First-principles data

Task: estimate the DFT-PBEsol result for scheelite GdAsO4 (on the lattice of GdTaO4) (remark: doubtful).
Answer: mh* (harmonic average over directions) 2.060 m_e

Task: estimate the SCAN result for PbBiSbB2O7 [R3] (on the lattice of BaBiSbB2O7).
Answer: mh* (harmonic average over directions) 0.692 m_e

Q: What does rVV10 give for C6H20Cl2N2O10 [C2/c] (at 1.5 GPa) (remark: doubtful)?
A: The mh* (harmonic average over directions) is 8.186 m_e.

Q: What does DFT (r2SCAN) give for Al4PAsSb2 [Cm] (-3% uniaxial strain along [001])?
A: The mh* (harmonic average over directions) is 0.257 m_e, the energy relative to the unstrained structure is 7.394 meV per atom and the uniaxial stress (tension positive) is -3.074 GPa.

Task: estimate the DFT-PBEsol result for Sr4SeTe3 [Cmmm] (-1.2% uniaxial strain along [100]).
Answer: mh* (harmonic average over directions) 0.342 m_e, energy relative to the unstrained structure 0.750 meV per atom and uniaxial stress (tension positive) -0.601 GPa

Q: What does TASK give for SiHF3 [P63] (at 8 GPa) (remark: doubtful)?
A: The mh* (harmonic average over directions) is 3.786 m_e.

Q: What does MVS give for In2SSeTe [Pm]?
A: The mh* (harmonic average over directions) is 0.518 m_e.

Q: What does r2SCAN+D4 give for C6H6Al2F2O4 [P-1] (remark: doubtful)?
A: The mh* (harmonic average over directions) is 1.790 m_e.

Task: estimate the r2SCAN+rVV10 result for InGaAl3Sb5 [Cm].
Answer: mh* (harmonic average over directions) 0.157 m_e

Q: What does DFT (r2SCAN) give for Zn2GeSiN4 [I-42m]?
A: The mh* (harmonic average over directions) is 1.251 m_e.

Q: What does r2SCAN+D3(BJ)-ATM give for Cs2K3AuO2Te [P-4m2] (on the lattice of K3Rb2AuO2Te) (remark: doubtful)?
A: The mh* (harmonic average over directions) is 1.483 m_e.

Task: estimate the DFT-PBEsol result for SiC [P3m1] (+1.5% shear strain between [11-20] and [0001]).
Answer: mh* (harmonic average over directions) 0.618 m_e, median photon energy of the optical transitions 7.179 eV, energy relative to the unstrained structure 1.150 meV per atom and shear stress component 2.375 GPa
Measurements on unstrained SiC (4H, P63mc) find a hole mass of 1 m_e (density-of-states).

Q: What does DFT (r2SCAN) give for delafossite ScCuO2 [R-3m] (+4.5% biaxial strain in the (0001) plane) (remark: doubtful)?
A: The mh* (harmonic average over directions) is 2.034 m_e.

Q: What does r2SCAN+rVV10 give for InAl3STe5 [Cm] (at 4.5 GPa)?
A: The mh* (harmonic average over directions) is 0.747 m_e.

Q: What does r2SCAN+D3(BJ) give for C6H6INO [P2_1] (at 0.5 GPa)?
A: The mh* (harmonic average over directions) is 1.550 m_e.

Q: What does rVV10 give for C13H10N4Te5 [C2] (+1.5% biaxial strain in the (010) plane, other dimensions held)?
A: The mh* (harmonic average over directions) is 1.115 m_e, the energy relative to the unstrained structure is 0.780 meV per atom and the average in-plane stress (σxx + σyy)/2 (tensile > 0) is 0.513 GPa.